Calculations on Mg2GeTe4 (space group Pnma, orthorhombic) with r2SCAN+rVV10 yield a CBM effective mass of 0.37 m0.
With DFT-r2SCAN, we obtain for Zr2Mn4Al3C3 (space group C2/c, monoclinic) a largest sphere-integrated spin magnetisation of 2.27 μB and a ΔE (lowest non-altermagnetic order minus lowest altermagnetic order) of -13 meV per magnetic atom.
With r2SCAN+rVV10, we obtain for Ag3IrBr7 (space group Cm, monoclinic) a net magnetization of 0.1 μB per atom.
Calculations on Na2ZnBr4 (space group Pnma, orthorhombic) with r2SCAN+rVV10 yield a Bader volume averaged over Na sites of 9.5 Å^3, a Bader volume averaged over Zn sites of 13.8 Å^3 and a Bader volume averaged over Br sites of 41.6 Å^3.
Calculations on Mg2CuSn (space group P2_1/m, monoclinic) with DFT-r2SCAN yield a nearest-neighbour bond length d(Cu–Sn) of 2.67 Å and a nearest-neighbour bond length d(Mg–Cu) of 2.71 Å.
Calculations on Sr5Sn2Bi6 (space group Pbam, orthorhombic) with r2SCAN+rVV10 yield a theoretical bandgap energy of 0.0 eV.
With DFT-r2SCAN, we obtain for CaIrGa3Al (space group Pmma) a theoretical bandgap energy of 0.0 eV.
Calculations on Ti5Mn4In (space group P4/mmm, tetragonal) with DFT-r2SCAN yield a reflectance at 450 nm of 51 %, a reflectance at 550 nm of 53 %, a reflectance at 633 nm of 53 % and a reflectance at 650 nm of 53 %.